Q: What does PBEsol give for the band of the bend of SiH bonded to three Si (10 modes per cell) at the reacting site before the step Si-H* + MoCl5 → Si-MoCl4* + HCl on Si(100)-(2×1), with one H on each dimer atom (1.2 nm² cell) (remark: not checked against measurements)?
A: The IR intensity per cell with the field normal to the surface is 0.7 km/mol.

Task: estimate the r2SCAN+rVV10 result for the band of the antisymmetric Si-C stretch of CH3 bonded to Si (mixed with the rock of CH3 bonded to Si; 5 modes per cell) on amorphous SiO2 with 2.1 OSiMe3 and 2.1 OH per nm² (1.5 nm² cell) (remark: not checked against measurements; one small patch, and a learned potential made the glass; less sure, as it couples to atoms that were held).
Answer: IR intensity per cell with the field normal to the surface 3.8 km/mol